{"compound": "Sn₂CoY", "space_group": "Immm", "method": "DFT-r2SCAN", "interband ε2 (3 eV)": 17, "interband ε2 (5 eV)": 11}
{"compound": "Ga₃Au₂Sr₂", "space_group": "C2/m", "method": "DFT-r2SCAN", "interband ε2 (3 eV)": 7.9, "interband ε2 (5 eV)": 5.4}
{"compound": "InPdTb", "space_group": "P6̄2m", "method": "DFT-r2SCAN", "interband ε2 (0.5 eV)": 34, "interband ε2 (0.75 eV)": 27, "interband ε2 (1 eV)": 27, "interband ε2 (1.25 eV)": 29, "interband ε2 (1.5 eV)": 18, "interband ε2 (2 eV)": 15}
{"compound": "Zn₃Pt₅La₂", "space_group": "Ibam", "method": "DFT-r2SCAN", "interband ε2 (3 eV)": 13, "interband ε2 (5 eV)": 6.5}
{"compound": "Hf2FePd", "space_group": "P4/mmm", "method": "DFT-r2SCAN", "interband ε2 (3 eV)": 13, "interband ε2 (5 eV)": 11}
{"compound": "Au₂Mg₉Ba", "space_group": "I4₁/amd", "method": "DFT-r2SCAN", "interband ε2 (3 eV)": 7.3, "interband ε2 (5 eV)": 2.2}
{"compound": "Y2RuGe", "space_group": "Amm2", "method": "DFT-r2SCAN", "interband ε2 (0.5 eV)": 42, "interband ε2 (0.75 eV)": 46, "interband ε2 (1 eV)": 41, "interband ε2 (1.25 eV)": 34, "interband ε2 (1.5 eV)": 26, "interband ε2 (2 eV)": 22}
{"compound": "AlPd₆Ti", "space_group": "P4/mmm", "method": "DFT-r2SCAN", "interband ε2 (0.5 eV)": 26, "interband ε2 (0.75 eV)": 28, "interband ε2 (1 eV)": 40, "interband ε2 (1.25 eV)": 42, "interband ε2 (1.5 eV)": 42, "interband ε2 (2 eV)": 46}
{"compound": "Hf3MnIr2", "space_group": "Cmmm", "method": "DFT-r2SCAN", "interband ε2 (0.5 eV)": 25, "interband ε2 (0.75 eV)": 20, "interband ε2 (1 eV)": 18, "interband ε2 (1.25 eV)": 20, "interband ε2 (1.5 eV)": 19, "interband ε2 (2 eV)": 22}
{"compound": "GaRh₂NiSc₄", "space_group": "R3̄m", "method": "DFT-r2SCAN", "interband ε2 (0.5 eV)": 74, "interband ε2 (0.75 eV)": 45, "interband ε2 (1 eV)": 22, "interband ε2 (1.25 eV)": 12, "interband ε2 (1.5 eV)": 8.1, "interband ε2 (2 eV)": 6.5}
{"compound": "Ni6BAs2", "space_group": "P-62m", "method": "DFT-r2SCAN", "interband ε2 (0.5 eV)": 22, "interband ε2 (0.75 eV)": 33, "interband ε2 (1 eV)": 40, "interband ε2 (1.25 eV)": 36, "interband ε2 (1.5 eV)": 31, "interband ε2 (2 eV)": 29}
{"compound": "Sc4HfRh5", "space_group": "P4/mmm", "method": "DFT-r2SCAN", "interband ε2 (3 eV)": 6.8, "interband ε2 (5 eV)": 13}